DFT results

r2SCAN predicts that S_O (4-fold site) in Ca₂ZnO₃ [Cmc2₁, No. 36] (1 in 24) has a unit-cell edge length a of 11.21 Å, a b of 6.641 Å, a lattice constant c of 4.822 Å and an atomic volume change ΔΩ/Ω0 of 1.958 %.
r2SCAN gives AuAgS₄ [P2/c, No. 13] a unit-cell edge length a of 8.049 Å, a b of 4.243 Å and a lattice constant c of 8.654 Å.
r2SCAN gives Zr₂InS₄ [P2/m, No. 10] a unit-cell edge length a of 6.309 Å, a b of 3.633 Å and a lattice constant c of 7.869 Å.
r2SCAN gives S_N (site 2 of 2) in TaNbN [Cm, No. 8] (11.1% S) a unit-cell edge length a of 5.367 Å, a b of 9.298 Å, a lattice constant c of 5.002 Å, an avg. dopant–NN distance (6 neighbors) of 2.320 Å and an atomic volume change ΔΩ/Ω0 of 3.520 %.